{"formula": "a-SiCN:H (39 at.% H, Si36N22C28H54)", "case": "reaction Si-CH3 + HBr → Si-Br + CH4 of one molecule with one Si-CH3 bond, at one 1.88 Å bond picked for a low transition state, with the attacked Si bonded to 1 N and 3 C, and the leaving C to 3 H and 1 Si at angles of 106°, 112° and 116° to the bond", "xc": "transition-state theory on r2SCAN+rVV10", "remark": "not checked against measurements; the glass is a bond-switching model; may be several orders of magnitude too high; no tunnelling or back reaction", "log10 of the rate constant in s⁻¹ from the pre-reaction complex at 25 °C": 4.0, "log10 of the reaction rate per bond in s⁻¹ at 25 °C, in equilibrium with the gas at 1 bar": -5.3}
{"formula": "single Bi atom on bicrystalline freestanding monolayer h-BN, 21.8° tilt boundary, 5-7 ring structure with N-N bonds", "xc": "r2SCAN+rVV10", "remark": "this method missed its lab check", "depth of the deepest binding site below the free-atom energy (positive if bound) [eV]": 0.38, "saddle-point energy for permeation relative to the free atom [eV]": 5.08, "ΔE at the most stable site vs. bulk Bi [eV]": 2.17, "transition-state energy for passing through the sheet, relative to bulk Bi [eV]": 7.63, "energy of the lowest-energy site referenced to the adatom on the pristine sheet [eV]": -0.20, "energy relative to an adatom on the pristine sheet at the transition state for passing through [eV]": 5.26}
{"formula": "complex formation in water (C3H6NO2⁻ + [Ru(H2O)6]³⁺ ⇌ [Ru(C3H6NO2)(H2O)4]²⁺ + 2 H2O)", "case": "ligand, in any protonation state: L-alaninate", "xc": "r2SCAN-D4/SMD//B3LYP-D4 with 12 explicit outer waters", "remark": "the same calculation in ωB97M-V/SMD missed its lab check; the method's mean absolute error on like measurements is 1.9 log units", "lg K for complex formation at 25 °C": 16.2}
{"formula": "alpha-quartz silica", "sg": "P3_221, no. 154", "case": "F–F defect pair (F_O–F_O), charge -1, spin 1/2, about C1 symmetry, nucleus: Si with 4 O at 1.58 to 1.63 Å, 3.14 Å from the atom with the most spin", "xc": "PBEsol on HSE06 geometries", "remark": "this charge is never the stable one", "site spin magnetisation (Voronoi-cell integration) [electrons]": 0.010}
{"formula": "wurtzite AlN", "sg": "P63mc", "case": "Si on Al's site next to a vacancy of N, charge 0", "xc": "r2SCAN", "remark": "such values missed their lab check", "N 1s binding-energy shift from the defect-free crystal in the initial-state approximation (average of 2 atoms 2.3 Å from the defect center) [eV]": 0.53, "N 1s initial-state CLS (binding-energy scale, perfect-crystal reference) of one atom at a distance of 2.4 Å from the defect centre [eV]": 0.32, "N 1s binding-energy shift from the defect-free crystal in the initial-state approximation (average of 2 atoms 3.1 Å from the defect center) [eV]": 0.15, "N 1s binding-energy shift from the defect-free crystal in the initial-state approximation (average of 3 atoms 3.2 Å from the defect center) [eV]": 0.18, "N 1s binding-energy shift from the defect-free crystal in the initial-state approximation (average of 2 atoms 4.0 Å from the defect center) [eV]": -0.26}
{"formula": "Hf0.5Zr0.5O2 in the polar orthorhombic phase (space group Pca2_1, No. 29) with uncompensated V_O on 1.56% of O sites", "case": "stress-free, one quasi-random Hf16Zr16O63 cell, single domain, axis 1 the long one and 3 along the polarization as counted from fluorite", "xc": "r2SCAN+rVV10", "remark": "not checked against measurements", "elastic stiffness constant C11 [GPa]": 392, "elastic stiffness constant C22 [GPa]": 396, "elastic stiffness constant C33 [GPa]": 373, "elastic stiffness constant C23 [GPa]": 126, "elastic stiffness constant C13 [GPa]": 115, "elastic stiffness constant C12 [GPa]": 154}
{"formula": "IrCl on O-precovered Ir(111) (9.7 O/nm²)", "case": "1.03 nm² cell", "xc": "optB88-vdW//rev-vdW-DF2", "remark": "the same calculation in rev-vdW-DF2 missed its lab check on clean surfaces; the layer rearranges into a higher form than its reference, and a lower one may exist; the search may have missed a lower arrangement of the layer", "formation energy, ΔE_form, using solid Ir, HCl gas and H2 gas as references [eV]": 0.09, "ΔΔE_ads vs. clean surface (positive = weaker binding) [eV]": 0.18}
{"formula": "cubic copper", "sg": "Fm-3m, no. 225", "case": "Zn substituting for Cu at the (111) coherent twin boundary", "xc": "PBEsol on r2SCAN geometries", "remark": "not checked against measurements", "E_seg at the site nearest the fault plane, negative for binding [eV]": -0.023}
{"formula": "gaseous POCl⁻", "case": "doublet, anion of: chlorooxophosphorus", "xc": "ωB97X-D3(BJ)", "r(P-O) [angstrom]": 1.508, "r(P-Cl) [angstrom]": 2.267, "bond angle ∠(Cl–P–O) [deg]": 107}
{"formula": "the reaction 2 Ni(EtCp)2(g) + SiCl4(g) + 4 H2(g) → Ni2Si(s) + 4 EtCpH(g) + 4 HCl(g)", "case": "EtCpH: 1-ethylcyclopentadiene", "xc": "RPBE//rev-vdW-DF2", "remark": "this method missed its lab check, putting depositions too far uphill", "reaction energy (electronic) [eV]": -1.03, "ΔG at 200 °C with each gas at 1 bar [eV]": -1.81, "ΔG at 300 °C with each gas at 1 bar [eV]": -2.03, "ΔG at 400 °C with each gas at 1 bar [eV]": -2.24}
{"formula": "AgCl(100)", "case": "reaction Ag* + Cl* + NH3(g) → Ag vacancy + AgCl(NH3)(g) at a top Ag atom (originally bonded to 4 Cl), 1.81 nm² cell", "xc": "r2SCAN+rVV10", "remark": "not checked against measurements; the whole slab distorted, so it may not be the real surface", "overall reaction energy per atom removed [eV]": 1.58}
{"formula": "wurtzite GaN alloyed with Y at 16.7% of the cation sites", "case": "(0001) film at 0% biaxial strain, one quasi-random Ga40Y8N48 cell", "xc": "r2SCAN", "remark": "the same calculation in HSE06 missed its lab check", "calculated band gap (counting any defect levels) [eV]": 2.33}